Simulation summary

crystal & method & remark & bond dissociation energy at 0 K [eV] \\
\hline
the gas-phase dissociation RhOF → RhF + O & ωB97M-V//ωB97X-D3(BJ) & not checked against measurements; unsure, as CCSD(T) disagrees & 3.94 \\
gas-phase dissociation Al(OMe)3 → Al(OMe)2 + OCH3 & B2GP-PLYP-D3(BJ)//ωB97X-D3(BJ) & not checked against measurements & 4.89 \\
gas-phase dissociation Ta(iPr)F4 → TaF4 + iPr & B2GP-PLYP-D3(BJ)//ωB97X-D3(BJ) & not checked against measurements & 2.78 \\
reaction AuI$_{2}$(g) → AuI(g) + I(g) & ωB97M-V//ωB97X-D3(BJ) & not checked against measurements & 1.62 \\
gas-phase dissociation RuCp(SiH3)(CO) → RuCp(SiH3) + CO & PBE0-D3(BJ)//ωB97X-D3(BJ) & not checked against measurements & 2.98 \\
reaction CoH(CO)$_{2}$(g) → Co(CO)$_{2}$(g) + H(g) & ωB97M-V//ωB97X-D3(BJ) & not checked against measurements; the double hybrid and the other functionals disagree & 2.24 \\
the gas-phase dissociation V(O)Me3 → VMe3 + O & PBE0-D3(BJ)//ωB97X-D3(BJ) & not checked against measurements & 6.32 \\
reaction RhF$_{2}$Cl(g) → RhF$_{2}$(g) + Cl(g) & r2SCAN-D4//ωB97X-D3(BJ) & not checked against measurements & 2.56 \\